DFT results

We ran PBE0 on ordered InGa0.5Al0.5O3 (space group R3, #146) (at 5 gigapascals) and found that its calculated smallest direct gap is 4.485 eV. When ScInYN3 (space group P-3m1) (+1.5% biaxial strain in the (0001) plane) is calculated with PW91, the calculated smallest direct gap is 1.053 eV. We ran GW (G0W0 from PBEsol) on rutile GeO2 (space group P42/mnm) (+4.5% shear strain between [100] and [001]) and found that its calculated smallest direct gap is 3.664 eV. Experimentally, unstrained GeO2 (rutile, P42/mnm) has a band gap of 4.68 eV. When SnHfSi2O8 (space group I-4m2, #119) is calculated with revPBE, the calculated smallest direct gap is 2.605 eV.